{"formula": "GaP cluster model Ga(OH)2(H2O)-PH2 in the intermediate state of its Ga–P bond-breaking reaction with HF in water", "case": "3 further explicit waters, etchant at 1 mol/L, direct path with no adduct; at this point: with the bond whole and no new group other than water on the metal", "xc": "ωB97M-V/SMD//B3LYP-D4", "Wiberg index of the scissile Ga–P bond to the leaving group": 0.47, "central Ga atomic charge (IAO) [e]": 1.22, "IAO partial charge of the leaving phosphorus atom [e]": 0.24}